[a calculation of effective masses (r2SCAN on HSE06's structure, without spin-orbit coupling)] Pb2InNbO6 in Imm2: r²SCAN mean hole effective mass mh* = 0.83 m₀, conduction-band density of states effective mass = 0.67 m₀, effective electron mass mn* in the direction of lowest mass = 0.34 m₀, electron effective mass in the heaviest direction = 0.59 m₀, splitting between the lowest and next conduction bands at the conduction band minimum = 0.70 eV, m*_DOS,h = 0.89 m₀
[a calculation of effective masses (r2SCAN on HSE06's structure, without spin-orbit coupling)] Ba2CdWO6 in I4/m: r²SCAN mean hole effective mass mh* = 1.01 m₀, conduction-band density of states effective mass = 3.36 m₀, effective electron mass mn* in the direction of lowest mass = 1.82 m₀, electron effective mass in the heaviest direction = 2.12 m₀, splitting between the lowest and next conduction bands at the conduction band minimum = 0.58 eV, m*_DOS,h = 9.40 m₀
[a calculation of effective masses (r2SCAN on HSE06's structure, without spin-orbit coupling)] MgGa4N4 in R-3m: r²SCAN mean hole effective mass mh* = 2.03 m₀, conduction-band density of states effective mass = 0.18 m₀, effective electron mass mn* in the direction of lowest mass = 0.15 m₀, electron effective mass in the heaviest direction = 0.21 m₀, splitting between the lowest and next conduction bands at the conduction band minimum = 1.60 eV, m*_DOS,h = 4.80 m₀
[a calculation of effective masses (r2SCAN on HSE06's structure, without spin-orbit coupling)] ZnBeSe2 in Cm: r²SCAN mean hole effective mass mh* = 0.50 m₀, conduction-band density of states effective mass = 0.20 m₀, effective electron mass mn* in the direction of lowest mass = 0.19 m₀, electron effective mass in the heaviest direction = 0.22 m₀, splitting between the lowest and next conduction bands at the conduction band minimum = 0.57 eV, m*_DOS,h = 0.85 m₀
[a calculation of effective masses (r2SCAN on HSE06's structure, without spin-orbit coupling)] rhombohedral lead magnesium tungstate in R3, rhombohedral: r²SCAN mean hole effective mass mh* = 0.86 m₀, conduction-band density of states effective mass = 2.29 m₀, effective electron mass mn* in the direction of lowest mass = 1.14 m₀, electron effective mass in the heaviest direction = 1.61 m₀, splitting between the lowest and next conduction bands at the conduction band minimum = 0.00 eV, m*_DOS,h = 1.91 m₀
[a calculation of effective masses (r2SCAN on HSE06's structure, without spin-orbit coupling)] tetragonal Pb2ThO4 in P4/mmm, tetragonal: r²SCAN mean hole effective mass mh* = 1.57 m₀, conduction-band density of states effective mass = 0.38 m₀, effective electron mass mn* in the direction of lowest mass = 0.38 m₀, electron effective mass in the heaviest direction = 0.40 m₀, splitting between the lowest and next conduction bands at the conduction band minimum = 2.01 eV, m*_DOS,h = 3.73 m₀
[a calculation of effective masses (r2SCAN on HSE06's structure, without spin-orbit coupling)] cubic cadmium peroxide in Pa-3, cubic: r²SCAN mean hole effective mass mh* = 1.24 m₀, conduction-band density of states effective mass = 8.71 m₀, effective electron mass mn* in the direction of lowest mass = 2.83 m₀, electron effective mass in the heaviest direction = 2.83 m₀, splitting between the lowest and next conduction bands at the conduction band minimum = 1.99 eV, m*_DOS,h = 2.60 m₀
[a calculation of effective masses (r2SCAN on HSE06's structure, without spin-orbit coupling)] Pb2ZrTiO6 in P4mm: r²SCAN mean hole effective mass mh* = 0.62 m₀, conduction-band density of states effective mass = 3.37 m₀, effective electron mass mn* in the direction of lowest mass = 0.77 m₀, splitting between the lowest and next conduction bands at the conduction band minimum = 0.09 eV, m*_DOS,h = 1.04 m₀, minimum eigenvalue of the hole effective-mass tensor = 0.50 m₀